Relaxed structures from a DFT study of Ti on B's site at the perfect screw dislocation in BN (F-43m)

They can include metastable forms and reference structures, such as a clean host or a free molecule. Learned potentials proposed many of the starting structures, and made any amorphous part.

The defect in the dipole's cell (B287N288Ti, charge +1), relaxed in r2SCAN:
576
Lattice="13.5706 -12.5353 1.2763 13.1723 12.5353 -1.2763 0 0 10.2107" pbc="T T T"
N 7.884 5.994 -0.607
B 9.374 6.5 -0.483
N 9.373 8.052 -0.466
N 10.877 3.886 -0.352
B 18.252 6.566 -0.414
B 10.851 8.575 -0.351
N 15.309 3.931 -0.26
B 12.35 4.42 -0.307
B 16.772 4.475 -0.307
N 12.344 5.982 -0.335
N 16.777 6.032 -0.345
B 13.816 6.52 -0.308
N 13.812 8.083 -0.288
B 15.281 8.622 -0.278
N 10.847 10.134 -0.273
B 15.313 2.366 -0.174
N 15.265 10.188 -0.205
B 12.306 10.675 -0.187
N 13.867 1.822 -0.145
N 12.473 -0.291 0.037
N 16.851 -0.243 0.044
B 9.506 0.196 0.013
B 25.094 0.223 -0.017
B 2.746 0.284 0.014
B 13.909 0.253 -0.007
B 18.263 0.309 -0.018
B 16.913 -1.817 0.205
N 8.153 -0.384 0.249
B 7.049 0.389 0.242
N 2.713 1.851 0.159
B 4.165 2.398 0.245
N 11.048 -2.397 0.256
N 4.164 3.952 0.336
N 9.574 -4.474 0.459
B 19.945 -3.906 0.512
N 19.937 -2.34 0.464
B 8.083 -1.854 0.485
N 7.132 1.865 0.503
B 21.979 2.365 0.512
N 21.999 3.913 0.528
B 5.641 4.475 0.456
B 7.132 6.532 0.602
B 6.568 -3.887 0.777
N 6.569 -2.33 0.819
B 21.448 -1.859 0.777
N 20.476 1.878 0.817
B 8.649 2.332 0.792
N 8.641 3.893 0.762
N 10.12 5.971 0.84
N 19.001 6.04 0.818
N 5.082 -4.413 0.873
B 10.127 4.411 0.864
B 18.99 4.492 0.851
B 11.599 6.498 0.916
N 11.597 8.057 0.938
N 21.515 -0.378 1
N 13.099 3.905 1.004
N 17.518 3.958 0.961
B 14.564 4.446 1.003
N 14.561 6.009 0.971
B 16.032 6.548 0.952
N 16.029 8.11 0.969
B 13.066 8.595 0.995
B 3.552 -1.806 1.08
B 20.407 0.39 1.056
N 11.659 1.797 1.084
N 16.062 1.85 1.132
B 13.113 2.339 1.088
B 17.5 2.399 1.06
N 13.055 10.16 1.069
B 14.513 10.703 1.11
N 25.849 -0.29 1.222
N 3.5 -0.234 1.246
B 22.873 0.195 1.229
N 10.29 -0.319 1.347
N 14.664 -0.265 1.312
N 19.061 -0.208 1.322
B 11.715 0.225 1.271
B 0.553 0.254 1.275
B 4.925 0.324 1.327
B 16.099 0.28 1.272
N 11.87 -10.733 1.449
B 14.705 -1.833 1.44
B 13.332 -10.193 1.457
N 13.308 -8.627 1.546
N 13.251 -2.374 1.474
B 10.299 -1.876 1.53
N 4.911 1.879 1.519
B 14.779 -8.088 1.554
N 14.768 -6.526 1.585
B 11.805 -6.028 1.631
B 16.242 -5.991 1.611
N 11.797 -4.473 1.605
N 16.233 -4.429 1.59
B 13.268 -3.936 1.552
B 17.708 -3.901 1.633
N 17.687 -2.33 1.557
B 19.155 -1.802 1.591
N 22.794 1.788 1.58
B 10.328 -8.111 1.69
N 10.319 -6.557 1.708
N 8.836 -2.415 1.707
B 6.369 2.411 1.704
N 19.214 -6.51 1.756
B 8.826 -3.94 1.782
N 6.39 3.945 1.78
N 20.701 -4.446 1.869
B 21.243 4.458 1.899
N 7.885 5.993 1.945
B 7.317 -5.974 1.972
N 7.323 -4.428 1.972
B 22.198 -3.954 2.044
B 7.886 4.438 1.95
N 22.206 -2.418 2.107
N 19.75 3.955 2.078
B 9.374 6.497 2.069
B 18.255 6.563 2.137
N 9.375 8.047 2.087
B 4.332 -3.892 2.207
N 9.427 1.778 2.229
B 19.722 2.419 2.161
N 10.876 3.886 2.201
B 12.349 4.42 2.245
B 16.776 4.475 2.244
N 12.344 5.983 2.217
N 16.778 6.032 2.209
B 13.815 6.521 2.245
B 10.853 8.57 2.199
N 4.316 -2.324 2.281
B 23.671 -1.888 2.276
B 5.786 -1.79 2.252
N 18.27 1.881 2.334
B 10.893 2.316 2.283
N 15.312 3.932 2.294
N 13.811 8.084 2.265
B 15.28 8.623 2.275
N 10.853 10.125 2.274
N 15.264 10.189 2.348
N 23.666 -0.32 2.448
N 13.869 1.823 2.409
B 15.319 2.367 2.379
B 12.311 10.67 2.362
N 1.306 -0.263 2.513
N 5.698 -0.204 2.529
B 25.1 0.221 2.531
B 13.911 0.254 2.546
B 18.287 0.322 2.521
N 12.473 -0.291 2.59
N 16.866 -0.236 2.594
B 9.506 0.195 2.566
B 2.748 0.284 2.565
N 14.083 -10.711 2.691
B 15.539 -10.167 2.732
B 12.502 -1.856 2.727
N 2.717 1.852 2.708
B 11.101 -10.211 2.799
N 15.523 -8.603 2.819
N 14.014 -4.451 2.838
B 15.484 -3.914 2.834
N 11.047 -2.4 2.809
N 15.464 -2.348 2.759
B 16.921 -1.811 2.756
N 8.152 -0.384 2.802
B 7.049 0.389 2.795
B 4.167 2.398 2.796
N 11.08 -8.644 2.896
B 12.561 -8.11 2.855
B 16.991 -8.065 2.876
N 12.548 -6.549 2.884
N 16.987 -6.507 2.908
B 14.024 -6.012 2.861
B 11.052 -3.953 2.894
N 4.165 3.953 2.888
B 9.572 -6.026 3.037
B 18.466 -5.983 2.985
N 9.573 -4.482 3.011
N 18.461 -4.421 2.966
N 19.943 -2.338 3.016
B 8.083 -1.855 3.039
B 22.024 2.338 3.002
B 5.641 4.475 3.008
B 19.947 -3.905 3.063
N 7.131 1.865 3.056
N 22.012 3.898 3.07
N 8.076 -6.53 3.172
B 7.132 6.531 3.154
B 6.57 -3.89 3.328
B 21.454 -1.867 3.328
B 8.649 2.332 3.344
N 8.64 3.893 3.315
N 5.083 -4.414 3.428
N 6.569 -2.331 3.373
N 20.503 1.868 3.359
B 10.127 4.411 3.417
B 19.003 4.481 3.396
N 10.12 5.97 3.394
N 19.008 6.03 3.368
N 17.529 3.955 3.511
N 14.56 6.009 3.524
B 11.599 6.498 3.47
B 16.032 6.548 3.503
N 11.596 8.057 3.492
N 16.028 8.11 3.521
B 13.066 8.595 3.549
B 3.552 -1.806 3.633
N 21.53 -0.388 3.551
B 20.424 0.383 3.598
N 11.658 1.797 3.636
B 13.112 2.339 3.639
B 17.527 2.4 3.602
N 13.098 3.906 3.556
B 14.564 4.446 3.554
N 13.055 10.16 3.623
N 16.078 1.851 3.68
B 14.512 10.703 3.664
N 25.862 -0.294 3.767
N 3.5 -0.234 3.799
B 11.715 0.224 3.823
B 22.895 0.168 3.76
B 0.561 0.252 3.823
B 16.11 0.283 3.821
N 10.289 -0.32 3.899
N 14.67 -0.263 3.863
N 19.075 -0.208 3.873
B 4.925 0.324 3.88
N 11.873 -10.736 3.994
B 13.337 -10.194 4.003
N 13.253 -2.374 4.026
B 14.708 -1.831 3.992
N 13.309 -8.628 4.096
B 14.78 -8.088 4.105
N 14.768 -6.526 4.136
N 16.234 -4.428 4.142
B 13.268 -3.936 4.104
N 17.691 -2.328 4.109
B 10.298 -1.878 4.082
B 19.161 -1.802 4.143
N 22.826 1.774 4.084
N 4.91 1.879 4.072
B 10.334 -8.116 4.235
B 11.805 -6.03 4.183
B 16.243 -5.991 4.162
N 11.798 -4.474 4.158
B 17.71 -3.9 4.185
N 10.322 -6.562 4.261
N 19.214 -6.51 4.308
B 8.827 -3.947 4.331
N 8.836 -2.418 4.258
B 6.369 2.411 4.257
N 6.39 3.945 4.333
N 20.702 -4.448 4.421
B 21.258 4.438 4.444
B 7.325 -5.994 4.515
N 7.327 -4.441 4.519
B 7.885 4.437 4.503
N 7.884 5.992 4.499
B 22.2 -3.96 4.596
N 19.765 3.943 4.634
B 9.374 6.497 4.623
N 9.374 8.046 4.643
N 22.211 -2.429 4.658
B 19.748 2.413 4.716
B 18.256 6.56 4.685
B 4.332 -3.893 4.758
N 4.316 -2.324 4.834
B 23.683 -1.906 4.819
B 5.786 -1.79 4.802
N 9.427 1.778 4.782
B 10.892 2.316 4.835
N 10.876 3.886 4.754
N 15.312 3.932 4.843
B 12.349 4.42 4.798
B 16.777 4.474 4.791
N 12.344 5.983 4.771
N 16.779 6.031 4.759
B 13.815 6.521 4.797
N 13.811 8.084 4.818
B 10.852 8.57 4.756
B 15.28 8.623 4.827
N 10.851 10.125 4.834
N 18.288 1.877 4.889
B 15.318 2.367 4.925
N 15.264 10.189 4.901
B 12.308 10.67 4.919
N 23.693 -0.358 4.974
N 13.869 1.823 4.957
N 1.305 -0.263 5.068
N 12.474 -0.291 5.141
N 5.697 -0.204 5.082
N 16.873 -0.236 5.146
B 9.505 0.195 5.118
B 25.123 0.207 5.071
B 2.747 0.284 5.119
B 13.911 0.254 5.096
B 18.298 0.32 5.071
N 14.097 -10.711 5.235
B 11.14 -10.217 5.329
B 15.546 -10.167 5.28
N 15.466 -2.348 5.311
B 12.502 -1.856 5.279
B 16.924 -1.811 5.308
B 7.049 0.389 5.347
N 2.716 1.852 5.263
N 11.092 -8.648 5.444
N 15.525 -8.603 5.37
B 12.568 -8.109 5.405
B 16.992 -8.065 5.428
N 12.551 -6.549 5.436
B 14.026 -6.012 5.413
N 14.015 -4.45 5.39
B 11.053 -3.954 5.446
B 15.485 -3.914 5.386
N 11.047 -2.401 5.361
N 8.152 -0.385 5.354
B 22.143 2.289 5.44
B 4.165 2.398 5.35
N 4.164 3.953 5.441
N 16.987 -6.507 5.46
B 18.467 -5.983 5.537
N 18.461 -4.422 5.519
B 9.577 -6.031 5.585
N 9.574 -4.485 5.563
B 19.947 -3.908 5.616
N 19.946 -2.341 5.569
B 8.083 -1.856 5.589
N 7.131 1.865 5.609
N 22.044 3.865 5.622
B 5.641 4.475 5.561
N 8.084 -6.544 5.722
B 7.131 6.531 5.707
B 6.57 -3.892 5.875
N 6.57 -2.332 5.922
B 21.46 -1.879 5.876
B 8.649 2.331 5.897
N 8.64 3.893 5.868
B 18.998 4.481 5.944
N 10.12 5.97 5.948
N 19.007 6.029 5.916
N 5.084 -4.417 5.977
N 20.529 1.839 5.956
B 10.127 4.41 5.97
B 11.599 6.498 6.024
N 11.596 8.057 6.047
N 21.548 -0.403 6.083
B 17.502 2.398 6.142
N 13.099 3.906 6.108
N 17.525 3.953 6.059
B 14.564 4.446 6.105
N 14.561 6.008 6.076
B 16.032 6.547 6.054
N 16.029 8.109 6.073
B 13.065 8.595 6.103
B 3.551 -1.806 6.186
B 20.435 0.353 6.163
N 11.658 1.797 6.188
N 16.064 1.85 6.223
B 13.113 2.339 6.19
N 13.054 10.16 6.178
B 14.511 10.703 6.218
N 25.856 -0.296 6.327
B 22.947 0.116 6.253
N 14.667 -0.264 6.413
N 3.499 -0.234 6.352
N 19.078 -0.217 6.438
B 11.715 0.225 6.375
B 0.557 0.252 6.381
B 4.924 0.324 6.433
B 16.103 0.281 6.368
N 23.004 1.641 6.436
N 11.925 -10.741 6.519
B 13.362 -10.196 6.543
B 14.706 -1.833 6.543
N 10.29 -0.32 6.451
N 13.316 -8.627 6.648
N 13.252 -2.374 6.578
B 10.299 -1.877 6.633
N 4.909 1.879 6.625
B 14.783 -8.087 6.658
N 14.77 -6.526 6.689
B 11.809 -6.03 6.735
B 16.243 -5.991 6.715
N 11.799 -4.474 6.71
N 16.234 -4.429 6.695
B 13.269 -3.936 6.656
B 17.709 -3.902 6.737
N 17.69 -2.331 6.662
B 19.16 -1.809 6.7
B 10.352 -8.119 6.784
N 10.326 -6.563 6.813
N 8.836 -2.417 6.809
B 6.368 2.41 6.81
N 19.214 -6.51 6.861
B 8.828 -3.944 6.88
N 6.39 3.945 6.886
N 20.701 -4.448 6.975
B 21.232 4.517 7.016
B 7.319 -5.981 7.056
N 7.326 -4.436 7.065
B 7.885 4.438 7.056
N 7.884 5.993 7.052
B 22.198 -3.959 7.152
N 22.205 -2.424 7.215
N 19.747 3.946 7.194
B 9.374 6.498 7.177
B 18.254 6.562 7.238
N 9.373 8.049 7.196
B 4.332 -3.894 7.309
N 9.427 1.778 7.334
B 19.625 2.407 7.3
N 10.877 3.886 7.306
B 16.774 4.473 7.346
N 12.344 5.983 7.323
N 16.779 6.03 7.311
B 13.816 6.52 7.35
B 10.851 8.572 7.31
N 4.316 -2.325 7.386
B 23.674 -1.899 7.389
B 5.786 -1.791 7.354
N 18.22 1.872 7.427
B 10.893 2.316 7.388
N 15.311 3.931 7.395
B 12.349 4.42 7.35
N 13.811 8.083 7.371
B 15.281 8.622 7.38
N 10.848 10.128 7.39
N 13.868 1.823 7.51
B 15.315 2.367 7.478
N 15.264 10.188 7.454
B 12.306 10.672 7.474
N 1.303 -0.263 7.623
N 23.67 -0.341 7.553
N 5.697 -0.205 7.634
B 25.104 0.21 7.642
B 13.91 0.254 7.648
B 18.27 0.303 7.623
N 12.473 -0.291 7.694
N 16.857 -0.243 7.695
B 9.506 0.195 7.67
B 2.746 0.284 7.673
N 14.09 -10.712 7.795
B 11.2 -10.245 7.844
B 15.542 -10.168 7.838
B 12.502 -1.855 7.831
N 2.714 1.851 7.818
Ti 21.902 2.319 7.804
N 15.524 -8.604 7.925
N 14.015 -4.451 7.943
B 15.483 -3.917 7.938
N 11.048 -2.398 7.912
N 15.461 -2.351 7.863
B 16.916 -1.819 7.86
N 8.152 -0.385 7.906
B 7.049 0.389 7.9
B 4.164 2.398 7.904
N 11.088 -8.656 7.998
B 12.571 -8.111 7.961
B 16.992 -8.066 7.982
N 12.553 -6.549 7.989
N 16.987 -6.508 8.014
B 14.027 -6.012 7.965
B 11.056 -3.949 7.997
N 4.164 3.952 7.994
B 9.584 -6.015 8.134
B 18.466 -5.984 8.09
N 9.576 -4.477 8.113
N 18.459 -4.424 8.072
N 19.938 -2.34 8.123
B 8.083 -1.856 8.141
B 5.641 4.475 8.114
B 19.945 -3.908 8.169
N 7.131 1.865 8.162
N 22.009 4.108 8.238
N 8.073 -6.507 8.26
B 7.131 6.532 8.26
B 6.569 -3.89 8.429
B 21.444 -1.861 8.424
B 8.649 2.331 8.45
N 8.641 3.893 8.421
N 5.083 -4.416 8.529
N 6.57 -2.332 8.475
B 10.127 4.41 8.523
B 18.984 4.492 8.52
N 10.12 5.971 8.5
N 19.002 6.037 8.472
N 21.497 -0.358 8.64
N 20.261 1.817 8.579
N 17.517 3.954 8.617
N 14.561 6.008 8.629
B 11.599 6.498 8.576
B 16.032 6.547 8.608
N 11.596 8.058 8.599
N 16.029 8.109 8.626
B 3.551 -1.806 8.738
N 11.659 1.797 8.741
B 13.113 2.339 8.744
B 17.491 2.397 8.718
N 13.099 3.905 8.661
B 14.564 4.445 8.659
B 13.066 8.595 8.655
N 13.054 10.16 8.73
B 20.341 0.346 8.761
N 16.059 1.849 8.784
B 14.511 10.703 8.77
N 25.851 -0.294 8.884
N 3.499 -0.235 8.905
B 11.715 0.225 8.928
B 22.882 0.171 8.874
B 0.552 0.252 8.936
B 16.098 0.278 8.926
N 10.29 -0.319 9.004
N 14.665 -0.265 8.967
N 19.025 -0.251 9.001
B 4.924 0.324 8.985
N 11.885 -10.744 9.098
B 13.341 -10.197 9.114
N 13.253 -2.372 9.131
B 14.705 -1.833 9.096
N 13.31 -8.629 9.204
B 14.78 -8.089 9.212
N 14.768 -6.528 9.242
N 16.23 -4.433 9.248
B 13.27 -3.932 9.209
N 17.678 -2.343 9.216
B 10.299 -1.876 9.186
N 4.909 1.879 9.178
B 11.816 -6.015 9.288
B 16.241 -5.993 9.268
N 11.803 -4.465 9.262
B 17.703 -3.907 9.291
B 19.14 -1.821 9.255
N 22.831 1.773 9.271
B 10.358 -8.064 9.359
N 10.341 -6.529 9.364
N 19.214 -6.51 9.414
B 8.828 -3.941 9.436
N 8.836 -2.416 9.363
B 6.369 2.411 9.363
N 6.39 3.945 9.438
N 20.7 -4.445 9.527
B 7.312 -5.972 9.632
N 7.324 -4.432 9.623
B 7.886 4.438 9.609
B 21.229 4.501 9.588
B 22.195 -3.951 9.701
N 19.735 3.964 9.746
N 22.199 -2.409 9.763
B 4.332 -3.893 9.863
N 4.316 -2.324 9.938
B 23.668 -1.886 9.938
B 5.786 -1.79 9.908
N 9.428 1.778 9.887
B 10.893 2.316 9.941
B 19.657 2.417 9.855
N 18.227 1.877 10.012
N 23.659 -0.32 10.11
N 1.303 -0.263 10.175
N 5.698 -0.204 10.187
N 14.083 -10.712 10.352
B 15.538 -10.168 10.392
N 15.459 -2.351 10.417
B 12.502 -1.855 10.385
B 11.121 -10.204 10.457
N 15.522 -8.604 10.478
B 12.568 -8.106 10.515
B 16.991 -8.066 10.535
N 12.552 -6.546 10.542
B 14.026 -6.011 10.52
N 14.014 -4.451 10.497
B 15.482 -3.916 10.492
N 11.086 -8.636 10.557
N 16.986 -6.508 10.567
B 18.466 -5.984 10.644
N 18.459 -4.424 10.625
B 11.055 -3.948 10.552
B 9.573 -6.009 10.7
N 8.064 -6.499 10.848
